{"compound": "disilicon dinitride oxide (Si2ON2)", "space_group": "Cmc21, no. 36", "system": "Al incorporated on the Si sublattice, at the chemical-potential limit giving the lowest formation energy, Δμ(Al) = -2.48 eV, Δμ(Si) = -1.6 eV (elemental references)", "method": "r2SCAN with HSE06 band edges + a polaron self-interaction correction", "remark": "not checked against measurements", "E_form at the VBM (q = 0) [eV]": 2.46}
{"compound": "GaAl7N8", "space_group": "Cm", "system": "interstitial Ta, an ordered alloy, with the pure elements as reservoirs", "method": "HSE", "remark": "a lower state may be missing; the guest may have taken a host atom's site; a hybrid suits this metal reservoir poorly; not checked against measurements", "E_form at the VBM (q = +4) [eV]": -0.21}
{"compound": "germanium (Ge)", "system": "substitutional Mo atom, at the chemical-potential limit giving the lowest formation energy, Δμ(Mo) = -0.43 eV, Δμ(Ge) = 0 eV (elemental references)", "method": "r2SCAN with HSE06 band edges", "remark": "an unsure finite-size correction; not checked against measurements", "E_form at the VBM (q = 0) [eV]": 3.02, "E_form at the VBM (q = -1) [eV]": 3.70, "defect formation energy with EF halfway between the VBM and CBM [eV]": 3.02}
{"compound": "In4AsP3", "space_group": "P-43m, no. 215", "system": "interstitial Mo, ordered phase of the alloy, optimal growth conditions for incorporation, Mo chemical potential -0.74 eV relative to its elemental reference", "method": "r2SCAN+rVV10 with HSE06 band edges", "remark": "a lower state may be missing; an unsure finite-size correction; not checked against measurements", "E_form at the VBM (q = +4) [eV]": 2.72, "E_form at the VBM (q = +3) [eV]": 2.80}
{"compound": "yttrium aluminum garnet (Y3Al5O12)", "system": "Ta incorporated on the Al sublattice, substitutional 16a site bonded to 6 O, mean bond length at the site 1.92 Å, chemical-potential limit that minimises the formation energy, μ_Ta − μ_Ta(elemental) = 0 eV, μ_Al − μ_Al(elemental) = -1.49 eV", "method": "r2SCAN with HSE06 band edges", "remark": "not checked against measurements", "E_form at the VBM (q = +2) [eV]": -7.42, "E_form at the VBM (q = +1) [eV]": -2.71, "E_form at the VBM (q = 0) [eV]": 2.77, "E_form at the VBM (q = -1) [eV]": 8.52, "E_form at the VBM (q = -2) [eV]": 15.26, "defect formation energy with EF halfway between the VBM and CBM [eV]": -1.17}
{"compound": "monoclinic gallia", "system": "Ir incorporated on the Ga sublattice, 4i lattice site bonded to 6 O, mean bond length 2.00 Å, best-case growth environment, elemental-referenced chemical potentials of 0 eV (Ir) and -3.08 eV (Ga)", "method": "r2SCAN with HSE06 band edges", "remark": "not checked against measurements", "E_form at the VBM (q = +2) [eV]": -2.92, "E_form at the VBM (q = +1) [eV]": -1.66, "E_form at the VBM (q = 0) [eV]": 0.78, "defect formation energy with EF halfway between the VBM and CBM [eV]": 0.44}
{"compound": "IGZO (ZnInGaO4)", "space_group": "R3m, no. 160", "system": "Sn incorporated on the Ga sublattice, at the chemical-potential limit giving the lowest formation energy, Δμ(Sn) = 0 eV, Δμ(Ga) = -1.2 eV (elemental references)", "method": "r2SCAN with HSE06 band edges", "remark": "not checked against measurements", "E_form at the VBM (q = +1) [eV]": -2.21, "defect formation energy with EF halfway between the VBM and CBM [eV]": -0.70}
{"compound": "aluminium nitride (AlN)", "system": "Mo incorporated on the Al sublattice, at the chemical-potential limit giving the lowest formation energy, Δμ(Mo) = 0 eV, Δμ(Al) = -2.17 eV (elemental references)", "method": "r2SCAN with HSE06 band edges", "remark": "an unsure finite-size correction; not checked against measurements", "E_form at the VBM (q = +3) [eV]": -3.38, "E_form at the VBM (q = -3) [eV]": 19.67}
{"compound": "HfSiO4", "space_group": "I41/amd", "system": "interstitial Na, in the growth that favours it most, with chemical potentials relative to the elements of -0.84 eV for Na", "method": "r2SCAN with HSE06 band edges", "remark": "a lower state may be missing; not checked against measurements", "E_form at the VBM (q = +1) [eV]": -1.30, "defect formation energy with EF halfway between the VBM and CBM [eV]": 2.32}
{"compound": "bixbyite indium sesquioxide", "space_group": "Ia-3, no. 206", "system": "P incorporated on the O sublattice, at the chemical-potential limit giving the lowest formation energy, Δμ(P) = -1.35 eV, Δμ(O) = -3.07 eV (elemental references)", "method": "r2SCAN with HSE06 band edges", "remark": "not checked against measurements", "E_form at the VBM (q = +1) [eV]": 1.10, "E_form at the VBM (q = -1) [eV]": 6.92}
{"compound": "β-trisilicon tetranitride", "system": "S incorporated on the N sublattice, 2c site, 3 Si neighbors, mean distance 1.73 Å, chemical potentials giving the lowest formation energy: Δμ(S) = -1.14 eV, Δμ(N) = -2.23 eV (elemental references)", "method": "r2SCAN with HSE06 band edges", "remark": "not converged with the cell's size; not checked against measurements", "E_form at the VBM (q = +1) [eV]": 0.17, "E_form at the VBM (q = 0) [eV]": 4.31, "E_form at the VBM (q = -1) [eV]": 8.09, "defect formation energy with EF halfway between the VBM and CBM [eV]": 3.06}
{"compound": "hexagonal boron nitride", "system": "interstitial W, dopant-favourable growth limit, μ_W − μ_W(elemental) = 0 eV", "method": "r2SCAN+rVV10 with HSE06 band edges", "remark": "a lower state may be missing; an unsure finite-size correction; not checked against measurements", "E_form at the VBM (q = +3) [eV]": 2.51, "E_form at the VBM (q = +2) [eV]": 2.57}
{"compound": "3C-SiC", "space_group": "F-43m", "system": "interstitial Fe, in the growth that favours it most, with chemical potentials relative to the elements of -0.1 eV for Fe", "method": "r2SCAN with HSE06 band edges + a polaron self-interaction correction", "remark": "a lower state may be missing; not checked against measurements", "E_form at the VBM (q = +1) [eV]": 3.98}
{"compound": "monoclinic HfO2", "space_group": "P21/c", "system": "interstitial Cr, in the growth that favours it most, with chemical potentials relative to the elements of 0 eV for Cr", "method": "r2SCAN with HSE06 band edges", "remark": "a lower state may be missing; an unsure finite-size correction; not checked against measurements", "E_form at the VBM (q = +5) [eV]": -7.34, "E_form at the VBM (q = +4) [eV]": -7.17, "E_form at the VBM (q = +3) [eV]": -6.33}
{"compound": "dizinc stannate (Zn2SnO4)", "space_group": "P4122, no. 91", "system": "Bi incorporated on the Zn sublattice, 4c site, 4 O neighbors, mean distance 1.99 Å, chemical potentials giving the lowest formation energy: Δμ(Bi) = 0 eV, Δμ(Zn) = -1.03 eV (elemental references)", "method": "r2SCAN with HSE06 band edges", "remark": "not converged with the cell's size; an unsure finite-size correction; not checked against measurements", "E_form at the VBM (q = +3) [eV]": -2.62}
{"compound": "ferroelectric LiNbO3", "space_group": "R3c", "system": "Sb on Nb's site, in the growth that favours it most, with chemical potentials relative to the elements of -0.16 eV for Sb and -4.88 eV for Nb", "method": "r2SCAN with HSE06 band edges", "remark": "not checked against measurements", "E_form at the VBM (q = 0) [eV]": 0.21, "defect formation energy with EF halfway between the VBM and CBM [eV]": 0.21}
{"compound": "CuAu-ordered GaAlAs2", "space_group": "P-4m2, no. 115", "system": "Mg incorporated on the Ga sublattice, ordered alloy, under the most favorable growth conditions for the defect, Δμ_Mg = -1.28 eV and Δμ_Ga = -0.85 eV relative to the elemental phases", "method": "r2SCAN with HSE06 band edges", "remark": "not checked against measurements", "E_form at the VBM (q = -1) [eV]": 1.23, "defect formation energy with EF halfway between the VBM and CBM [eV]": 0.31}
{"compound": "hafnium zirconate (HfZrO4)", "space_group": "Cmmm, no. 65", "system": "interstitial Zn, dopant-favourable growth limit, μ_Zn − μ_Zn(elemental) = 0 eV", "method": "r2SCAN with HSE06 band edges", "remark": "a lower state may be missing; not checked against measurements", "E_form at the VBM (q = +2) [eV]": -4.68, "defect formation energy with EF halfway between the VBM and CBM [eV]": 0.62}
{"compound": "tetragonal zirconium oxide", "system": "interstitial Al, dopant-favourable growth limit, μ_Al − μ_Al(elemental) = -0.51 eV", "method": "r2SCAN with HSE06 band edges", "remark": "a lower state may be missing; not checked against measurements", "E_form at the VBM (q = +3) [eV]": -9.64, "E_form at the VBM (q = +1) [eV]": 0.27, "defect formation energy with EF halfway between the VBM and CBM [eV]": -1.08}
{"compound": "zinc-blende GeSi", "system": "As incorporated on the Ge sublattice, at the chemical-potential limit giving the lowest formation energy, Δμ(As) = -0.24 eV, Δμ(Ge) = 0 eV (elemental references)", "method": "r2SCAN with HSE06 band edges", "remark": "the defect may not keep this charge in a larger cell; not checked against measurements", "E_form at the VBM (q = -1) [eV]": 2.76}
{"compound": "rhombohedral molybdenum(IV) sulfide", "system": "In incorporated on the Mo sublattice, at the chemical-potential limit giving the lowest formation energy, Δμ(In) = -1.93 eV, Δμ(Mo) = -2.97 eV (elemental references)", "method": "r2SCAN+rVV10 with HSE06 band edges", "remark": "not checked against measurements", "E_form at the VBM (q = +2) [eV]": 4.77, "E_form at the VBM (q = 0) [eV]": 4.12, "E_form at the VBM (q = -1) [eV]": 4.59, "E_form at the VBM (q = -2) [eV]": 5.53, "E_form at the VBM (q = -3) [eV]": 6.94, "defect formation energy with EF halfway between the VBM and CBM [eV]": 3.88}
{"compound": "orthorhombic antimony(III) selenide", "system": "Er incorporated on the Sb sublattice, 4c site, 6 Se neighbors at an average distance of 2.95 Å, Δμ_Er = 0 eV and Δμ_Sb = 0 eV relative to the pure elements", "method": "r2SCAN+rVV10 with HSE06 band edges", "remark": "the guest's 4f shell is frozen; not checked against measurements", "E_form at the VBM (q = +2) [eV]": -4.87, "E_form at the VBM (q = +1) [eV]": -4.30, "E_form at the VBM (q = 0) [eV]": -4.33, "E_form at the VBM (q = -1) [eV]": -2.73, "E_form at the VBM (q = -2) [eV]": -1.76, "defect formation energy with EF halfway between the VBM and CBM [eV]": -4.33}
{"compound": "tungstenite (tungsten disulphide)", "space_group": "P63/mmc, no. 194", "system": "Rh incorporated on the W sublattice, μi = μi(pure element) for every species", "method": "HSE", "remark": "a lower state may be missing; a hybrid suits this metal reservoir poorly; not checked against measurements", "E_form at the VBM (q = -2) [eV]": 5.93}
{"compound": "indium(III) nitride (InN)", "system": "interstitial Cl, Cl chemical potential of -1.95 eV relative to its elemental reference", "method": "r2SCAN with HSE06 band edges + a hydrogenic model with r2SCAN's band mass", "remark": "an unsure finite-size correction; a lower state may be missing; not checked against measurements", "E_form at the VBM (q = 0) [eV]": 4.57}
{"compound": "gallium(III) arsenide (GaAs)", "system": "F incorporated on the As sublattice, at the chemical-potential limit giving the lowest formation energy, Δμ(F) = -3.88 eV, Δμ(As) = -0.9 eV (elemental references)", "method": "r2SCAN with HSE06 band edges", "remark": "not checked against measurements", "E_form at the VBM (q = +2) [eV]": 1.38, "E_form at the VBM (q = +1) [eV]": 2.01, "E_form at the VBM (q = 0) [eV]": 2.26, "defect formation energy with EF halfway between the VBM and CBM [eV]": 2.26}
{"compound": "bixbyite dysprosium(III) oxide", "system": "interstitial Cl, dopant-favourable growth limit, μ_Cl − μ_Cl(elemental) = -1.25 eV", "method": "r2SCAN with HSE06 band edges", "remark": "a lower state may be missing; the guest may have taken a host atom's site; the guest's 4f shell is frozen; not checked against measurements", "E_form at the VBM (q = 0) [eV]": 4.10, "E_form at the VBM (q = -1) [eV]": 5.69, "defect formation energy with EF halfway between the VBM and CBM [eV]": 2.97}
{"compound": "indium(III) arsenide (InAs)", "system": "Zn incorporated on the In sublattice, at the chemical-potential limit giving the lowest formation energy, Δμ(Zn) = -0.2 eV, Δμ(In) = -0.52 eV (elemental references)", "method": "r2SCAN+rVV10 with HSE06 band edges + a hydrogenic model with r2SCAN's band mass", "remark": "not checked against measurements", "E_form at the VBM (q = 0) [eV]": 0.58}
{"compound": "alpha-aluminum trifluoride", "space_group": "R-3c, no. 167", "system": "interstitial Cr, μi = μi(pure element) for every species", "method": "HSE", "remark": "a lower state may be missing; the guest may have taken a host atom's site; a hybrid suits this metal reservoir poorly; not checked against measurements", "E_form at the VBM (q = +3) [eV]": -12.12, "E_form at the VBM (q = -1) [eV]": 15.55, "E_form at the VBM (q = -2) [eV]": 26.03}
{"compound": "ferroelectric LiTaO3", "space_group": "R3c", "system": "Si on Li's site, in the growth that favours it most, with chemical potentials relative to the elements of -0.89 eV for Si and -1.79 eV for Li", "method": "r2SCAN with HSE06 band edges", "remark": "not checked against measurements", "E_form at the VBM (q = +3) [eV]": -10.85, "defect formation energy with EF halfway between the VBM and CBM [eV]": -2.70}
{"compound": "2H-tungsten(IV) selenide", "space_group": "P63/mmc, no. 194", "system": "Mg incorporated on the W sublattice, at the chemical-potential limit giving the lowest formation energy, Δμ(Mg) = -2.88 eV, Δμ(W) = -1.7 eV (elemental references)", "method": "r2SCAN+rVV10 with HSE06 band edges", "remark": "not checked against measurements", "E_form at the VBM (q = 0) [eV]": 3.56, "E_form at the VBM (q = -1) [eV]": 3.94, "E_form at the VBM (q = -2) [eV]": 5.01, "E_form at the VBM (q = -3) [eV]": 6.53, "defect formation energy with EF halfway between the VBM and CBM [eV]": 3.19}
{"compound": "gallium(III) nitride (GaN)", "system": "interstitial Pd, dopant-favourable growth limit, μ_Pd − μ_Pd(elemental) = -1.05 eV", "method": "r2SCAN with HSE06 band edges", "remark": "a lower state may be missing; an unsure finite-size correction; not checked against measurements", "E_form at the VBM (q = +3) [eV]": 5.16}
{"compound": "elemental silicon (Si)", "system": "substitutional In atom, at the chemical-potential limit giving the lowest formation energy, Δμ(In) = 0 eV, Δμ(Si) = 0 eV (elemental references)", "method": "r2SCAN with HSE06 band edges", "remark": "not checked against measurements", "E_form at the VBM (q = 0) [eV]": 1.78, "E_form at the VBM (q = -1) [eV]": 2.01, "defect formation energy with EF halfway between the VBM and CBM [eV]": 1.44}